First-principles data

crystal & system & theory & remark & result \\
\hline
orthorhombic PtSi(101)/orthorhombic Sn$_{2}$S$_{3}$(101) stack & - & r2SCAN+rVV10 & - & shortest distance across the interface 2.52 Å; interfacial dipole energy 0.65 eV \\
InP/GaAs$_{0.375}$Sb$_{0.625}$ heterostructure, pseudomorphic on InP(001) & - & HSE06+SOC & - & band offset CBM(GaAs$_{0.375}$Sb$_{0.625}$) − CBM(InP) 0.201 eV; band offset VBM(InP) − VBM(GaAs$_{0.375}$Sb$_{0.625}$) -0.937 eV; calculated E$_{g}$(InP) 1.384 eV; calculated E$_{g}$(GaAs$_{0.375}$Sb$_{0.625}$) 0.648 eV \\
Dy/4H-SiC(0001) interface & - & r2SCAN with HSE06 band edges & this method failed its lab check; 4f levels left out & Schottky barrier Φ$_{n}$ 0.96 eV; Schottky barrier Φ$_{p}$ 2.18 eV \\
Ti2Pd on H-terminated diamond(001) & - & r2SCAN with HSE06 band edges & this method failed its lab check & Schottky barrier Φ$_{n}$ 4.53 eV; Schottky barrier Φ$_{p}$ 0.77 eV \\
Sr5Si3 on Si(001), with segregated Se & - & r2SCAN with HSE06 band edges & this method failed its lab check & Schottky barrier Φ$_{n}$ 0.23 eV; Schottky barrier Φ$_{p}$ 0.89 eV \\
IrTe$_{2}$/c-BN(110) interface & - & r2SCAN with HSE06 band edges & this method failed its lab check & Schottky barrier Φ$_{n}$ 2.99 eV; Schottky barrier Φ$_{p}$ 2.79 eV \\
rhombohedral As(0001)/trigonal CdAs$_{2}$O$_{6}$(10$\bar{1}$1) interface & - & r2SCAN+rVV10 with HSE06 band edges & this method failed a lab check: a barrier's change between two metals on one substrate & Schottky barrier Φ$_{n}$ 0.40 eV; Schottky barrier Φ$_{p}$ 3.82 eV \\
fcc Rh(111)/rhombohedral GaF$_{3}$(01$\bar{1}$2) stack & - & r2SCAN+rVV10 & this method failed a lab check: work of separation & work of interfacial separation 0.56 J/m² \\
film of cubic MgSe(100) on cubic BaSe(100) & - & r2SCAN+rVV10 with HSE06 band edges & - & band offset VBM(MgSe) − VBM(BaSe) 0.13 eV; band offset CBM(MgSe) − CBM(BaSe) 0.00 eV \\
tellurium replacing silicon at the interface between NiSi$_{2}$(110) and Si(110) & incorporated dose: 1.59x10^14 at/cm2 & HSE06 & an idealized interface; the same calculation in r2SCAN failed its lab check & electron Schottky barrier height 0.28 eV; Schottky barrier height for holes 0.87 eV \\
antifluorite Ir$_{2}$P(110)/1T'-MoTe$_{2}$(001) stack & - & r2SCAN+rVV10 & - & work of interfacial separation 1.21 J/m²; shortest distance across the interface 2.57 Å; Φ(Ir$_{2}$P) − Φ(MoTe$_{2}$) 0.37 eV \\
Fm-3m Co2FeAl(100) on C2/m CuAl(001) & - & r2SCAN+rVV10 & - & work of interfacial separation 4.90 J/m²; shortest distance across the interface 2.34 Å; Φ(Co$_{2}$FeAl) − Φ(CuAl) 0.20 eV \\
a-HfO$_{2}$ covered by crystalline PtRu & - & r2SCAN with HSE06 band edges & a learned potential made the glass; doubtful & Schottky barrier Φ$_{p}$ 2.853 eV \\
ScZn/AlGaN$_{2}$(10$\bar{1}$0) interface & - & r2SCAN with HSE06 band edges & this method failed its lab check & Schottky barrier Φ$_{n}$ 1.38 eV; Schottky barrier Φ$_{p}$ 2.80 eV \\
cubic SrHg(110)/cubic AlAs(110) stack & - & r2SCAN+rVV10 & - & shortest distance across the interface 2.99 Å; interfacial dipole energy -1.73 eV \\
film of cubic Cs$_{2}$GeF$_{6}$(111) on tetragonal ZrO$_{2}$(101) & - & r2SCAN+rVV10 with HSE06 band edges & - & band offset VBM(Cs$_{2}$GeF$_{6}$) − VBM(ZrO$_{2}$) -1.73 eV; band offset CBM(Cs$_{2}$GeF$_{6}$) − CBM(ZrO$_{2}$) 1.37 eV \\